At the PBEsol on HSE06 geometries level, interstitial H (charge -1; 3.8 Å into the amorphous SiO2 from the interface; nearest its centre are H at 0.0 Å, Si at 1.5 Å and O at 2.2 Å) in a stack of (001)Si/SiO2 structure (model no. 2) (remark: atoms' shifts narrowly missed their lab check; one small model of the interface) shows an initial-state contribution to the defect-induced Si 2p binding-energy shift of an atom 2.9 Å from the defect's center of -1.28 eV, an initial-state contribution to the defect-induced O 1s binding-energy shift of an atom 3.1 Å from the defect's center of -0.51 eV, an initial-state contribution to the defect-induced O 1s binding-energy shift of an atom 3.2 Å from the defect's center of -0.47 eV, an initial-state contribution to the defect-induced Si 2p binding-energy shift of an atom 3.3 Å from the defect's center of -1.37 eV, an initial-state contribution to the defect-induced O 1s binding-energy shift of an atom 3.5 Å from the defect's center of -0.76 eV and a defect-induced initial-state O 1s binding-energy shift for one atom 3.6 Å from the defect center (lower-valued of 2 site types at that distance) of -0.55 eV.